Simulation summary

| compound | space group | case | experiment | method | remark | result |
|---|---|---|---|---|---|---|
| Mg-Au compound Mg$_{7}$Au | Fm-3m | - | - | vdW-DF-cx | doubtful | density of states within about 0.4 eV of the Fermi level 0.485 states/eV per atom |
| CaY2As2 | P4/mbm | - | - | optB88-vdW | - | computed band gap 0.00 eV |
| niobium chromium nitride NbCrN | P4/nmm | - | a = 3.037, c = 7.391 Å (Z-phase) | DFT (r2SCAN) | - | lattice constant a 3.010 Å; lattice constant c 7.351 Å |
| Ba-Sr-Ca compound Ba$_{8}$Sr$_{2}$Ca | P-1 | neutral Va$_\text{Ba}$ (next to 7 Ba and 1 Sr), 33-atom host supercell | - | hybrid DFT (HSE06) | - | density of states within about 0.4 eV of the Fermi level 1.300 states/eV per atom |